When beryllium substituting for gallium at the Pt(001)/GaAs(001) interface (1.56×10¹⁴ cm⁻²) is calculated with DFT-HSE06 (remark: a nearly equal site gives another shift; a lone dopant may differ; an idealized interface; the same calculation in r2SCAN failed its lab check on Si and Ge), the relative energy (Ga site in bulk-like GaAs vs. main interface site) is 0.57 eV, the energy relative to the main interface site (Ga site, third atomic layer of GaAs) is 0.04 eV and the site energy w.r.t. the main interface site (substituting for Ga, 1st GaAs atomic layer) is 0.00 eV.
When the Hg0.375Cd0.625Se0.75Te0.25/Hg0.125Mg0.875Se0.375Te0.625 heterojunction, (001) orientation, at the in-plane lattice constant of MgSe0.375Te0.625 is calculated with HSE06+SOC, the band offset CBM(Hg0.125Mg0.875Se0.375Te0.625) − CBM(Hg0.375Cd0.625Se0.75Te0.25) is 1.167 eV, the band offset VBM(Hg0.375Cd0.625Se0.75Te0.25) − VBM(Hg0.125Mg0.875Se0.375Te0.625) is 0.430 eV, the calculated band gap of Hg0.375Cd0.625Se0.75Te0.25 is 0.529 eV and the calculated band gap of Hg0.125Mg0.875Se0.375Te0.625 is 2.126 eV.
We ran DFT-r2SCAN on a-SiO2/largely crystalline HfO2 with a layer of (Mg,Y)O_x, Mg:Y = 75:25 (remark: a learned potential made the glass) and found that its ΔV_T is -0.300 V, its thickness added by the inserted layer is 1.721 Å and its ΔE per cation vs. crystalline oxide is 0.034 eV.
We ran DFT-r2SCAN on As in place of Si at the interface of C49-TiSi2(021) on Si(110) (0.6×10¹⁴ per cm²) (remark: the contact is strongly strained; the reference site may not be converged; an idealized interface; this method failed its lab check) and found that its solute segregation energy ΔE_seg referenced to a bulk-like site in Si is -1.11 eV and its segregation energy from bulk C49-TiSi2 is -0.94 eV.
When the crystalline IrW/amorphous HfO2 interface, interfacial oxygen 7 nm⁻² is calculated with DFT-r2SCAN (remark: a learned potential made the glass; this method failed its lab check), the effective work function is 5.372 eV.
When cubic CdTe(100) covered by rhombohedral Ni3Se2(10-11) is calculated with r2SCAN+rVV10 with HSE06 band edges (remark: this method failed a lab check: a barrier's change between two metals on one substrate), the n-type Schottky barrier height is 0.64 eV and the p-type Schottky barrier height is 0.65 eV.
We ran r2SCAN+rVV10 with HSE06 band edges on 1L MoS2 in contact with ZrSiS (remark: this method failed a lab check: a barrier's change between two contacts, against spectra) and found that its n-type Schottky barrier height is 0.725 eV and its p-type Schottky barrier height is 1.353 eV.
When the In0.1875Al0.8125As0.5625Sb0.4375/In0.4375Al0.5625As0.75Sb0.25 heterojunction, (001) orientation, at the in-plane lattice constant of InP is calculated with HSE06+SOC, the band offset CBM(In0.4375Al0.5625As0.75Sb0.25) − CBM(In0.1875Al0.8125As0.5625Sb0.4375) is -0.304 eV, the band offset VBM(In0.1875Al0.8125As0.5625Sb0.4375) − VBM(In0.4375Al0.5625As0.75Sb0.25) is 0.002 eV, the calculated band gap of In0.1875Al0.8125As0.5625Sb0.4375 is 1.549 eV and the calculated band gap of In0.4375Al0.5625As0.75Sb0.25 is 1.247 eV.